Computed values

* Tm6Ba4O13 (Iba2): r2SCAN (remark: 4f moments left out) net spin moment 0.00 μ_B/atom
* Cd2GeO4 (R-3): HSE06 net spin moment 0.00 μ_B/atom
* Ti4Li3O8 (R-3m): r2SCAN net spin moment 0.00 μ_B/atom
* Li2NiTi4O20P4 (P-1): r²SCAN+U (remark: the magnetic order is undecided) net spin moment 0.06 μ_B/atom
* Sb5Se5S2 (C2/m): r²SCAN+rVV10 net spin moment 0.00 μ_B/atom
* Pr3GaTe2 (Fddd): r²SCAN+rVV10 (remark: 4f moments left out) net spin moment 0.00 μ_B/atom
* Sc2CO (R-3m): r2SCAN net spin moment 0.00 μ_B/atom
* Al2GaP3 (Cc): HSE06 net spin moment 0.00 μ_B/atom